DFT results

crystal, symmetry, system, theory, remark, result
monoclinic HfO2, P21/c, "Ca on Hf's site next to a vacancy of O, on the O site with 3 Hf neighbours at a mean 2.08 Å, net spin 0 μB at charge 0 and 1 μB at charge -1, in a metastable form at charge -1", HISS, "from an extrapolated curve; such barriers missed their lab check, and real ones can be far lower", "electron capture barrier Eb (classical, CCD, initial charge state q = 0) 0.00 eV"
monoclinic zirconium(IV) oxide, P21/c, "palladium dopant on a zirconium site, M_tot = 0 μ_B at q = -2, M_tot = 1 μ_B at q = -3", r²SCAN, "such barriers missed their lab check, and real ones can be far lower", "electron capture barrier Eb (classical, CCD, initial charge state q = -2) 0.04 eV; Marcus activation energy for electron capture by the defect in charge state -2 0.04 eV"
α-Al2O3, R-3c, "W on Al's site, net spin 2 μB at charge +1 and 3 μB at charge 0", HSE06, "a lower state was found; such barriers missed their lab check, and real ones can be far lower", "electron capture barrier Eb (classical, CCD, initial charge state q = +1) 1.66 eV; Marcus activation energy for electron capture by the defect in charge state +1 1.67 eV; ΔEb for hole capture, q = 0 (classical, from potential energy curves along the configuration coordinate) 2.46 eV; Marcus hole-capture barrier, q = 0 2.30 eV"
diamond cubic Si, Fd-3m, "Bi on Si's site next to interstitial N, net spin 0 μB at charge +2 and 1 μB at charge +1", HISS, "such barriers missed their lab check, and real ones can be far lower", "ΔEb for hole capture, q = +1 (classical, from potential energy curves along the configuration coordinate) 0.02 eV; Marcus hole-capture barrier, q = +1 0.04 eV"
2H-aluminium nitride, -, "iron dopant on an aluminum site, M_tot = 5 μ_B at q = 0, M_tot = 4 μ_B at q = -1", DD-r²SCAN, "such barriers missed their lab check, and real ones can be far lower", "electron capture barrier Eb (classical, CCD, initial charge state q = 0) 1.55 eV; Marcus activation energy for electron capture by the defect in charge state 0 1.33 eV"
cubic diindium trioxide, -, "tellurium dopant on an oxygen site, M_tot = 1 μ_B at q = +5, M_tot = 0 μ_B at q = +4", HSE06, "one charge is never the lowest (negative U); it has rearranged away from the named sites; an unsure charge correction; from an extrapolated curve; such barriers missed their lab check, and real ones can be far lower", "electron capture barrier Eb (classical, CCD, initial charge state q = +5) 0.31 eV"
4H-SiC, P63mc, "As on Si's site next to interstitial H, on the hexagonal site of Si, net spin 0 μB at charge +2 and 1 μB at charge +1, in a metastable form at charge +1", r²SCAN, "a lower electronic state was found; one charge is never the lowest (negative U); the pair isn't bound at some charges; one vibration describes it poorly; such barriers missed their lab check, and real ones can be far lower", "ΔEb for hole capture, q = +1 (classical, from potential energy curves along the configuration coordinate) 0.19 eV"
sphalerite-type cadmium(II) telluride, -, "lead dopant on a cadmium site, M_tot = 1 μ_B at q = +1, M_tot = 0 μ_B at q = 0", HISS, "from an extrapolated curve; such barriers missed their lab check, and real ones can be far lower", "electron capture barrier Eb (classical, CCD, initial charge state q = +1) 0.85 eV"